DFT (r2SCAN) gives Na2In3Bi3 (P3m1) a net spin moment of 0.00 Bohr magnetons per atom. DFT (r2SCAN) gives rhombohedral BeB2O4 (R-3, #148) a net spin moment of 0.00 Bohr magnetons per atom. DFT (r2SCAN) predicts that rhombohedral TaNb2C3 (R3m, #160) has a net spin moment of 0.00 Bohr magnetons per atom. r2SCAN+rVV10 gives Au2SbSe3 (P1) a net spin moment of 0.00 Bohr magnetons per atom. DFT (r2SCAN) predicts that ScCu3 (Pm-3m) has a net spin moment of 0.00 Bohr magnetons per atom. r2SCAN+rVV10 predicts that tetragonal SmAlSF4 (P-42m, #111) (remark: 4f moments left out) has a net spin moment of 0.00 Bohr magnetons per atom. r2SCAN+U gives Mn2GeO4 (Pnma) a net spin moment of 0.00 Bohr magnetons per atom. r2SCAN+rVV10 gives triclinic NiAuO2(NO3) (P-1, #2) a net spin moment of 0.00 Bohr magnetons per atom. DFT (r2SCAN) gives orthorhombic SrHf2O5 (Fddd, #70) a net spin moment of 0.00 Bohr magnetons per atom. DFT (r2SCAN) predicts that monoclinic In4WO5 (C2/m, #12) has a net spin moment of 0.00 Bohr magnetons per atom. r2SCAN+rVV10 predicts that ThTe2 (P-3m1) has a net spin moment of 0.00 Bohr magnetons per atom. r2SCANh predicts that orthorhombic Nb7O8 (Cmmm, #65) has a net spin moment of 0.00 Bohr magnetons per atom. DFT (r2SCAN) gives monoclinic Ba2AgAu6 (C2/m, #12) a net spin moment of 0.00 Bohr magnetons per atom. hybrid DFT (HSE06) gives tetragonal Ba2Mn2Zn2As2Te3 (I-4m2, #119) a net spin moment of 0.00 Bohr magnetons per atom. DFT (r2SCAN) gives orthorhombic TlRhO3 (Cmcm, #63) a net spin moment of 0.00 Bohr magnetons per atom. DFT (r2SCAN) gives orthorhombic YNiZn4 (Cccm, #66) a net spin moment of 0.00 Bohr magnetons per atom. r2SCAN+rVV10 gives Cu3SF (P31c) a net spin moment of 0.00 Bohr magnetons per atom. DFT (r2SCAN) gives CuSc2TaN4 (Pbcn) a net spin moment of 0.00 Bohr magnetons per atom. DFT (r2SCAN) predicts that Fe6UO12 (R-3) has a net spin moment of 0.00 Bohr magnetons per atom. DFT (r2SCAN) gives cubic NbMnFeAl (F-43m, #216) a net spin moment of 1.25 Bohr magnetons per atom. DFT (r2SCAN) predicts that orthorhombic AlSi (Cmmm, #65) has a net spin moment of 0.00 Bohr magnetons per atom. DFT (r2SCAN) gives rhombohedral Hg6TiV2S6 (R-3, #148) (remark: the magnetic order is undecided) a net spin moment of 0.16 Bohr magnetons per atom. r2SCAN+rVV10 gives orthorhombic YAu3P2 (Cmcm, #63) a net spin moment of 0.00 Bohr magnetons per atom. DFT (r2SCAN) predicts that SrNiAg (P21/m) (remark: the magnetic order is undecided) has a net spin moment of 0.19 Bohr magnetons per atom.